DFT results

bare Ru(0001), reaction Ru(chd)(CO)3 → C9H7O3Ru* + H* (by C-H scission; Ru(chd)(CO)3 = tricarbonyl(1,3-cyclohexadiene)ruthenium) at a full inhibitor layer of ethanol (bound by EtOH → C2H5O* + ½ H2; 5.7 per nm²), less one molecule per cell,, 1.57 nm² cell, gas at 10 Pa; transition-state theory on optB88-vdW//r2SCAN+rVV10 (remark: not checked against measurements; an unconfirmed saddle; the inhibitors move aside, over an unknown barrier; with estimated vibrations); Arrhenius Ea of the reaction from the adsorbed state at 250 °C: 1.07 eV; log k (base 10, k in s⁻¹) for the surface reaction from the adsorbed state at 250 °C: -0.1; log10 kr (reverse reaction, kr in s⁻¹) at 250 °C: 5.3; log10 of the probability of reaction per gas-surface collision at 250 °C: -10.8
otherwise H-covered GaN(0001) surface at −1.5% biaxial in-plane strain, reaction CH3* + H* → CH4(g) (recombinative desorption) at two neighbouring top atoms (Ga-CH3 and Ga-H), 3/4 ML H, 1.02 nm² supercell; RPBE//r2SCAN+rVV10 (remark: not checked against measurements); overall reaction energy, products separated: 1.42 eV; ΔE_rxn (adsorbed products, before desorption): 1.71 eV; product desorption energy: -0.30 eV